DFT results

When ZrI2Br (Ama2) is calculated with r2SCAN+rVV10, the intraband plasma frequency is 0.73 eV, the rms band velocity at the Fermi level is 2.48 ×10⁵ m/s, the electrical resistivity times electron MFP is 288 ×10⁻¹⁶ Ω m², the ħω_p,min is 0.24 eV, the highest plasma frequency ωp in any direction is 1.19 eV and the product of bulk resistivity and mean free path (ρ0λ) along the optimal axis is 135 ×10⁻¹⁶ Ω m².
We ran r2SCAN+rVV10 on Ga1 La1 P1 (C2/m, monoclinic) and found that its intraband plasma frequency is 4.52 eV, its rms band velocity at the Fermi level is 8.58 ×10⁵ m/s, its electrical resistivity times electron MFP is 22.3 ×10⁻¹⁶ Ω m², its ħω_p,min is 2.62 eV, its highest plasma frequency ωp in any direction is 5.21 eV and its product of bulk resistivity and mean free path (ρ0λ) along the optimal axis is 17.2 ×10⁻¹⁶ Ω m².
When C14 TmMg2 is calculated with DFT-r2SCAN, the intraband plasma frequency is 3.56 eV, the rms band velocity at the Fermi level is 3.83 ×10⁵ m/s, the electrical resistivity times electron MFP is 15.6 ×10⁻¹⁶ Ω m², the ħω_p,min is 3.43 eV, the highest plasma frequency ωp in any direction is 3.62 eV and the product of bulk resistivity and mean free path (ρ0λ) along the optimal axis is 15.1 ×10⁻¹⁶ Ω m².
We ran DFT-r2SCAN on As2 Co1 Pd2 Rh1 (P-4m2, tetragonal) and found that its intraband plasma frequency is 2.91 eV, its rms band velocity at the Fermi level is 5.52 ×10⁵ m/s, its electrical resistivity times electron MFP is 32.7 ×10⁻¹⁶ Ω m², its ħω_p,min is 2.47 eV, its highest plasma frequency ωp in any direction is 3.11 eV and its product of bulk resistivity and mean free path (ρ0λ) along the optimal axis is 29.0 ×10⁻¹⁶ Ω m².
We ran DFT-r2SCAN on Ni2TiGa (P63/mmc) and found that its intraband plasma frequency is 4.11 eV, its rms band velocity at the Fermi level is 3.58 ×10⁵ m/s, its electrical resistivity times electron MFP is 11.1 ×10⁻¹⁶ Ω m², its ħω_p,min is 3.25 eV, its highest plasma frequency ωp in any direction is 4.48 eV and its product of bulk resistivity and mean free path (ρ0λ) along the optimal axis is 9.72 ×10⁻¹⁶ Ω m².
We ran DFT-r2SCAN on B1 Ir1 Ni1 (Fdd2, orthorhombic) and found that its intraband plasma frequency is 2.85 eV, its rms band velocity at the Fermi level is 2.53 ×10⁵ m/s, its electrical resistivity times electron MFP is 17.3 ×10⁻¹⁶ Ω m², its ħω_p,min is 2.56 eV, its highest plasma frequency ωp in any direction is 3.03 eV and its product of bulk resistivity and mean free path (ρ0λ) along the optimal axis is 15.2 ×10⁻¹⁶ Ω m².
When Ga6 Sr1 Zn2 (P4/mmm, tetragonal) is calculated with DFT-r2SCAN, the intraband plasma frequency is 7.42 eV, the rms band velocity at the Fermi level is 11.7 ×10⁵ m/s, the electrical resistivity times electron MFP is 11.1 ×10⁻¹⁶ Ω m², the ħω_p,min is 3.61 eV, the highest plasma frequency ωp in any direction is 8.72 eV and the product of bulk resistivity and mean free path (ρ0λ) along the optimal axis is 8.34 ×10⁻¹⁶ Ω m².
When Sc3Zn3Al2 (Cmcm) is calculated with DFT-r2SCAN, the intraband plasma frequency is 3.06 eV, the rms band velocity at the Fermi level is 3.21 ×10⁵ m/s, the electrical resistivity times electron MFP is 18.4 ×10⁻¹⁶ Ω m², the ħω_p,min is 2.83 eV, the highest plasma frequency ωp in any direction is 3.34 eV and the product of bulk resistivity and mean free path (ρ0λ) along the optimal axis is 15.2 ×10⁻¹⁶ Ω m².
We ran r2SCAN+rVV10 on Sr2GaSnN (P21/m) and found that its intraband plasma frequency is 0.72 eV, its rms band velocity at the Fermi level is 2.89 ×10⁵ m/s, its electrical resistivity times electron MFP is 330 ×10⁻¹⁶ Ω m², its ħω_p,min is 0.32 eV, its highest plasma frequency ωp in any direction is 1.09 eV and its product of bulk resistivity and mean free path (ρ0λ) along the optimal axis is 172 ×10⁻¹⁶ Ω m².
We ran DFT-r2SCAN on MoSi (Cmcm) and found that its intraband plasma frequency is 3.51 eV, its rms band velocity at the Fermi level is 4.06 ×10⁵ m/s, its electrical resistivity times electron MFP is 17.1 ×10⁻¹⁶ Ω m², its ħω_p,min is 3.00 eV, its highest plasma frequency ωp in any direction is 4.01 eV and its product of bulk resistivity and mean free path (ρ0λ) along the optimal axis is 14.3 ×10⁻¹⁶ Ω m².
We ran r2SCAN+rVV10 on Sb3 Y2 Zr1 (I4/mmm, tetragonal) and found that its intraband plasma frequency is 3.67 eV, its rms band velocity at the Fermi level is 6.55 ×10⁵ m/s, its electrical resistivity times electron MFP is 24.2 ×10⁻¹⁶ Ω m², its ħω_p,min is 3.61 eV, its highest plasma frequency ωp in any direction is 3.79 eV and its product of bulk resistivity and mean free path (ρ0λ) along the optimal axis is 23.9 ×10⁻¹⁶ Ω m².
When Au2 Ge1 Mg3 (P4/mmm, tetragonal) is calculated with DFT-r2SCAN, the intraband plasma frequency is 8.56 eV, the rms band velocity at the Fermi level is 13.4 ×10⁵ m/s, the electrical resistivity times electron MFP is 9.40 ×10⁻¹⁶ Ω m², the ħω_p,min is 8.06 eV, the highest plasma frequency ωp in any direction is 8.81 eV and the product of bulk resistivity and mean free path (ρ0λ) along the optimal axis is 8.95 ×10⁻¹⁶ Ω m².
When Mn2NiIr9 (P4/mmm) is calculated with DFT-r2SCAN, the intraband plasma frequency is 4.40 eV, the rms band velocity at the Fermi level is 3.30 ×10⁵ m/s, the electrical resistivity times electron MFP is 9.63 ×10⁻¹⁶ Ω m², the ħω_p,min is 3.17 eV, the highest plasma frequency ωp in any direction is 4.89 eV and the product of bulk resistivity and mean free path (ρ0λ) along the optimal axis is 7.82 ×10⁻¹⁶ Ω m².
We ran DFT-r2SCAN on Al2 Hf2 Ni1 Pd3 (P3m1, trigonal) and found that its intraband plasma frequency is 4.43 eV, its rms band velocity at the Fermi level is 4.49 ×10⁵ m/s, its electrical resistivity times electron MFP is 12.4 ×10⁻¹⁶ Ω m², its ħω_p,min is 3.14 eV, its highest plasma frequency ωp in any direction is 4.95 eV and its product of bulk resistivity and mean free path (ρ0λ) along the optimal axis is 10.3 ×10⁻¹⁶ Ω m².
When SrCa2YbSb2O (I4mm) is calculated with r2SCAN+rVV10, the intraband plasma frequency is 0.51 eV, the rms band velocity at the Fermi level is 2.00 ×10⁵ m/s, the electrical resistivity times electron MFP is 720 ×10⁻¹⁶ Ω m², the ħω_p,min is 0.23 eV, the highest plasma frequency ωp in any direction is 0.60 eV and the product of bulk resistivity and mean free path (ρ0λ) along the optimal axis is 531 ×10⁻¹⁶ Ω m².
We ran DFT-r2SCAN on Fe1 Mn2 Ti1 (F-43m, cubic) and found that its intraband plasma frequency is 1.00 eV, its rms band velocity at the Fermi level is 1.95 ×10⁵ m/s, its electrical resistivity times electron MFP is 108 ×10⁻¹⁶ Ω m² and its current spin polarisation P is -72 %.
We ran DFT-r2SCAN on Lu5Tl3 (P63/mcm) and found that its intraband plasma frequency is 1.95 eV, its rms band velocity at the Fermi level is 1.97 ×10⁵ m/s, its electrical resistivity times electron MFP is 29.7 ×10⁻¹⁶ Ω m², its ħω_p,min is 1.92 eV, its highest plasma frequency ωp in any direction is 2.00 eV and its product of bulk resistivity and mean free path (ρ0λ) along the optimal axis is 28.5 ×10⁻¹⁶ Ω m².
When La2HfCo (Pnma) is calculated with DFT-r2SCAN, the intraband plasma frequency is 1.95 eV, the rms band velocity at the Fermi level is 1.88 ×10⁵ m/s, the electrical resistivity times electron MFP is 26.4 ×10⁻¹⁶ Ω m², the ħω_p,min is 1.80 eV, the highest plasma frequency ωp in any direction is 2.17 eV and the product of bulk resistivity and mean free path (ρ0λ) along the optimal axis is 22.5 ×10⁻¹⁶ Ω m².
We ran DFT-r2SCAN on Au3 Y2 Zn6 (P-62m, hexagonal) and found that its intraband plasma frequency is 4.65 eV, its rms band velocity at the Fermi level is 5.49 ×10⁵ m/s, its electrical resistivity times electron MFP is 13.6 ×10⁻¹⁶ Ω m², its ħω_p,min is 3.83 eV, its highest plasma frequency ωp in any direction is 5.95 eV and its product of bulk resistivity and mean free path (ρ0λ) along the optimal axis is 8.41 ×10⁻¹⁶ Ω m².
We ran DFT-r2SCAN on Ag6 Ca2 Sn1 (C2/m, monoclinic) and found that its intraband plasma frequency is 3.92 eV, its rms band velocity at the Fermi level is 6.44 ×10⁵ m/s, its electrical resistivity times electron MFP is 23.2 ×10⁻¹⁶ Ω m², its ħω_p,min is 3.29 eV, its highest plasma frequency ωp in any direction is 4.90 eV and its product of bulk resistivity and mean free path (ρ0λ) along the optimal axis is 17.2 ×10⁻¹⁶ Ω m².
When La8 Pd1 Rh2 Ru1 (P2/m, monoclinic) is calculated with DFT-r2SCAN, the intraband plasma frequency is 2.46 eV, the rms band velocity at the Fermi level is 2.92 ×10⁵ m/s, the electrical resistivity times electron MFP is 25.6 ×10⁻¹⁶ Ω m², the ħω_p,min is 2.37 eV, the highest plasma frequency ωp in any direction is 2.58 eV and the product of bulk resistivity and mean free path (ρ0λ) along the optimal axis is 23.3 ×10⁻¹⁶ Ω m².
When C3 Nb2 P3 V4 (C2/c, monoclinic) is calculated with DFT-r2SCAN, the intraband plasma frequency is 3.48 eV, the rms band velocity at the Fermi level is 3.64 ×10⁵ m/s, the electrical resistivity times electron MFP is 15.6 ×10⁻¹⁶ Ω m², the ħω_p,min is 3.34 eV, the highest plasma frequency ωp in any direction is 3.68 eV and the product of bulk resistivity and mean free path (ρ0λ) along the optimal axis is 14.6 ×10⁻¹⁶ Ω m².
We ran DFT-r2SCAN on Al3 Sc1 Y2 (P4/mmm, tetragonal) and found that its intraband plasma frequency is 3.43 eV, its rms band velocity at the Fermi level is 4.94 ×10⁵ m/s, its electrical resistivity times electron MFP is 22.2 ×10⁻¹⁶ Ω m², its ħω_p,min is 2.99 eV, its highest plasma frequency ωp in any direction is 3.62 eV and its product of bulk resistivity and mean free path (ρ0λ) along the optimal axis is 20.2 ×10⁻¹⁶ Ω m².
When Ir1 Ni2 (C2/m, monoclinic) is calculated with DFT-r2SCAN, the intraband plasma frequency is 4.48 eV, the rms band velocity at the Fermi level is 2.94 ×10⁵ m/s, the electrical resistivity times electron MFP is 8.64 ×10⁻¹⁶ Ω m², the ħω_p,min is 3.43 eV, the highest plasma frequency ωp in any direction is 5.75 eV and the product of bulk resistivity and mean free path (ρ0λ) along the optimal axis is 5.55 ×10⁻¹⁶ Ω m².